Calculated properties

Within r2SCAN, WMoSi4 (space group Cmmm, #65) (remark: doubtful) is found to have a density of states within about 0.2 eV of the Fermi level of 0.073 states/eV per atom.
Ga (space group Cmce, #64) was studied in BLYP, where its density of states within about 0.2 eV of the Fermi level equals 0.205 states/eV per atom and its mean Fermi velocity equals 7.810 10⁵ m/s.
a Ni2AsBi(11-20) slab (space group P-6m2, #187) (slab thickness = 5.7 Å) was studied in PBEsol, where its density of states within about 0.2 eV of the Fermi level equals 0.771 states/eV per atom.
Ti3N2 (space group R-3c, #167) was studied in BLYP, where its density of states within about 0.2 eV of the Fermi level equals 0.455 states/eV per atom.
a NiAl2(001) slab (space group Immm, #71) (slab thickness = 8.0 Å) was studied in PBEsol, where its density of states within about 0.2 eV of the Fermi level equals 0.568 states/eV per atom.
a gamma''-FeN(110) slab (slab thickness = 9.0 Å) was studied in r2SCAN, where its density of states within about 0.2 eV of the Fermi level equals 0.594 states/eV per atom.
Within PBEsol, a Pd2Ni5(100) slab (space group C2/m, #12) (slab thickness = 12.0 Å) is found to have a density of states within about 0.2 eV of the Fermi level of 1.650 states/eV per atom, a spin polarisation near the Fermi level of -82.60 % and a largest spin moment on one atom of 0.847 μB.
Within PBE, the (001) surface of NiFe (space group Cccm) (3.7 Å film) is found to have a density of states within about 0.2 eV of the Fermi level of 1.239 states/eV per atom, a spin polarisation near the Fermi level of -74.17 % and a largest spin moment on one atom of 2.916 μB.
A (311) slab of Pd (approximately 10 Å thick) was studied in PBE, where its density of states within about 0.2 eV of the Fermi level equals 2.109 states/eV per atom.
a HfTiSi4(001) slab (space group C2/m, #12) (slab thickness = 19.2 Å) was studied in LDA, where its density of states within about 0.2 eV of the Fermi level equals 0.283 states/eV per atom.
a NbWGe2Si2(100) slab (space group C2/m, #12) (slab thickness = 4.1 Å) was studied in PBEsol, where its density of states within about 0.2 eV of the Fermi level equals 0.875 states/eV per atom.
A sheet of NbSeTe (space group P-3m1) (2 layers) was studied in r2SCAN, where its density of states within about 0.2 eV of the Fermi level equals 0.937 states/eV per atom.
Within rev-vdW-DF2, an Au3Cu(110) slab (space group P4/mmm, #123) (slab thickness = 4.1 Å) is found to have a density of states within about 0.2 eV of the Fermi level of 0.366 states/eV per atom.
Within PBEsol, a perovskite YTiO3(001) slab (slab thickness = 10.4 Å) is found to have a density of states within about 0.2 eV of the Fermi level of 0.578 states/eV per atom.
Within PBE+D3(BJ), a sheet of TiSSe (space group P63mc) (4 layers) is found to have a density of states within about 0.2 eV of the Fermi level of 0.255 states/eV per atom.
Within PBEsol, ThCr2Si2-type BaRu2As2 is found to have a density of states within about 0.2 eV of the Fermi level of 0.370 states/eV per atom.
FeI2 (space group P-3m1, #164) was studied in r²SCAN+rVV10, where its density of states within about 0.2 eV of the Fermi level equals 0.887 states/eV per atom, its mean Fermi velocity equals 1.386 10⁵ m/s, its spin polarisation near the Fermi level equals -100 % and its largest spin moment on one atom equals 3.505 μB. In the lab, it shows an ordered moment of 3.7 μB (CdI2 type, for Fe).
Within PBE, a CdMn3Te4(10-10) slab (space group P-3m1, #164) (slab thickness = 11.0 Å) (remark: not the ground state) is found to have a density of states within about 0.2 eV of the Fermi level of 0.542 states/eV per atom, a spin polarisation near the Fermi level of 25.94 % and a largest spin moment on one atom of 4.074 μB.
a L12 TiZn3(111) slab (slab thickness = 6.7 Å) was studied in PBE, where its density of states within about 0.2 eV of the Fermi level equals 0.900 states/eV per atom.
Within WC, bcc Mo is found to have a density of states within about 0.2 eV of the Fermi level of 0.625 states/eV per atom and a mean Fermi velocity of 7.858 10⁵ m/s.
The (110) surface of CoAuCuIn (space group F-43m) (6.4 Å film) was studied in LDA, where its density of states within about 0.2 eV of the Fermi level equals 1.033 states/eV per atom.
Within PBE, a WPt3(100) slab (space group I4/mmm, #139) (slab thickness = 3.9 Å) is found to have a density of states within about 0.2 eV of the Fermi level of 0.900 states/eV per atom.
Within LDA, the (100) surface of Ti2Ni2GeSi (space group Pmn21) (7.3 Å film) is found to have a density of states within about 0.2 eV of the Fermi level of 1.012 states/eV per atom.
4H-Ag (space group P63/mmc) was studied in WC, where its density of states within about 0.2 eV of the Fermi level equals 0.274 states/eV per atom and its mean Fermi velocity equals 13.50 10⁵ m/s.
Within LDA, hcp Ru (space group P63/mmc) is found to have a density of states within about 0.2 eV of the Fermi level of 0.776 states/eV per atom.
Within PBE, the (110) surface of Fe2CoNi (space group Pmmm) (6.2 Å film) is found to have a density of states within about 0.2 eV of the Fermi level of 0.906 states/eV per atom, a spin polarisation near the Fermi level of -73.71 % and a largest spin moment on one atom of 2.862 μB.
L12 Co3Pt was studied in r2SCAN, where its density of states within about 0.2 eV of the Fermi level equals 0.740 states/eV per atom, its mean Fermi velocity equals 4.000 10⁵ m/s, its spin polarisation near the Fermi level equals -71.83 % and its largest spin moment on one atom equals 2.026 μB.
a trigonal Ti2C(11-20) slab (space group R-3m, #166) (slab thickness = 7.7 Å) was studied in PBE, where its density of states within about 0.2 eV of the Fermi level equals 1.049 states/eV per atom.
a PdPtSbSn(11-20) slab (space group P3m1, #156) (slab thickness = 6.2 Å) was studied in PBE, where its density of states within about 0.2 eV of the Fermi level equals 0.474 states/eV per atom.
Within AM05, the (001) surface of SrPtSi (space group P213) (13.1 Å film) is found to have a density of states within about 0.2 eV of the Fermi level of 0.434 states/eV per atom.
Within PBE, a Hf3CoPd2Ge3(010) slab (space group Amm2, #38) (slab thickness = 5.9 Å) is found to have a density of states within about 0.2 eV of the Fermi level of 0.774 states/eV per atom.
Within PBE, the (10-10) surface of L11 PtAg (space group R-3m) (5.7 Å film) is found to have a density of states within about 0.2 eV of the Fermi level of 0.675 states/eV per atom.